First-principles data

According to HSE06, a Ga dangling bond (backed by three N) with added Br near the interface of Si3N4 on the polar faces of GaN (0.6 Å into the GaN from interface 1, the Ga face, (0001), of GaN against Si3N4) (remark: one site in one model; a metastable level; the glass itself may hold the carrier; a lower structure may be missing; the passivant also bonds to other atoms; the carrier is trapped on other atoms nearby; this method missed its lab check) has a transition level above valence band of GaN (+1/0) of 0.65 eV.